{"formula": "Sc2Pt4AlGe", "sg": "Amm2", "case": "neutral Pt vacancy (next to 1 Al, 2 Ge, 4 Pt and 4 Sc), 24-atom cell", "xc": "HSE06", "D(E) averaged from about 0.4 eV below to about 0.4 eV above E_F [states/eV per atom]": 0.252}